Calculations on C2H8NO2P in P21/c with r2SCAN+D3(BJ)-ATM yield an electron effective mass of 0.87 electron masses.
With GGA-PBEsol, we obtain for Ga7AlN8 in Cm (at 4 GPa) a hole mass (harmonic mean over directions) of 0.543 m_e.
With HSE, we obtain for MgCdZn2Te4 in Amm2 a theoretical band gap of 2.0 eV.
With revTPSS, we obtain for Ge2TeS3 in C2 (+1% uniaxial strain along [010], other dimensions held) an electron effective mass of 0.47 electron masses.
Calculations on Y3Ni2MnAl3 in P-62m (spins parallel) with GGA-PBEsol yield a magnetic moment of 0.3 μB per atom.
With WC, we obtain for Mn2AgAl3 in P4/mmm a volume of 14 Å³ per atom.
Calculations on Cu2Al2SSe3 in P1 with GGA-PBEsol yield a hole mass (harmonic mean over directions) of 0.386 m_e.
Calculations on TiVO4 in I41md with MS0 yield a magnetic moment of 0.2 μB per atom.
Calculations on TaTi5Co2 in P-4m2 with r2SCAN-L (remark: doubtful: it includes the strain energy of another functional's geometry) yield a formation energy of -0.1 eV per atom.
With PET-OMat-S (machine-learned potential), we obtain for TiTcNiAl in F-43m a volume of 14 Å³ per atom.
Calculations on HfSi5N8 in F-43m with GFN1-xTB (tight binding) yield a bulk modulus of 207 GPa.
Calculations on SrLiP in P63/mmc with PET-OMat-S (machine-learned potential) yield a volume of 22 Å³ per atom.
With OFR2, we obtain for Al2B2P3Sb in P3m1 (on the lattice of Al2B2P3As) a density of states within about 0.2 eV of the Fermi level of 0.251 states/eV per atom.
Calculations on Ag2AlGaSSe3 in P1 with HSE yield a theoretical smallest direct gap of 2.093 eV.
With r²SCAN, we obtain for SrCu2GeSb2 in P-3m1 (-2% biaxial strain in the (0001) plane) a density of states within about 0.2 eV of the Fermi level of 0.100 states/eV per atom, an energy relative to the unstrained cell of 5.667 meV/atom and a mean in-plane stress, positive in tension of -1.855 GPa.
With GGA-PBEsol, we obtain for MgNb2B6 in P6/mmm a volume of 9 Å³ per atom.
With revTPSS, we obtain for Ni2GeSi in Pmc21 (remark: doubtful: it includes the strain energy of another functional's geometry) a formation energy of -0.5 eV per atom.
With HSE, we obtain for Cs2RbSbF6 in Fm-3m an onset of strong absorption (10 per μm) of 5.264 eV, a reflectance at 589 nm of 4.535 %, a refractive index at 589 nm of 1.541, an extinction coefficient at 589 nm of 0.000, a refractive index at 193 nm of 0.799 and an extinction coefficient at 193 nm of 0.297.
With RPA@r2SCAN, we obtain for PbS in I4/mmm (remark: doubtful: it includes the strain energy of another functional's geometry) a formation energy of -0.6 eV per atom. In the lab, PbS (Fm-3m) shows a formation enthalpy of -0.5203 eV/atom (298 K).
With SOGGA, we obtain for Y2FeC in Immm (-1% biaxial strain in the (001) plane) a density of states within about 0.2 eV of the Fermi level of 0.783 states/eV per atom, a mean Fermi velocity of 3.048 10⁵ m/s, a spin polarisation near the Fermi level of 6.66 %, a largest spin moment on one atom of 0.804 μB, an energy relative to the unstrained cell of 2.824 meV/atom and a mean in-plane stress, positive in tension of -2.280 GPa.
With r²SCAN, we obtain for Ag3PSe4 in Pmn21 (+1.6% biaxial strain in the (100) plane) a longest distance from Ag to its first shell of neighbours of 3.182 Å and a strain normal to the (100) plane of -1.451 %.
With HSE, we obtain for Ca5Bi2O2 in P4/mmm (+3.6% biaxial strain in the (001) plane, other dimensions held) an onset of strong absorption (10 per μm) of 2.207 eV, a reflectance at 589 nm of 28.24 %, a refractive index at 589 nm of 3.217, an extinction coefficient at 589 nm of 0.386, a refractive index at 193 nm of 0.971 and an extinction coefficient at 193 nm of 1.581.
With HSE, we obtain for cubic Nb3Sn (+0.8% uniaxial strain along [001]) a density of states within about 0.2 eV of the Fermi level of 0.919 states/eV per atom, an energy relative to the unstrained cell of -5.504 meV/atom and a uniaxial stress, positive in tension of -1.560 GPa.
With LDA, we obtain for Ga2P2Se3Te3 in P2/m a formation energy of -0.1 eV per atom.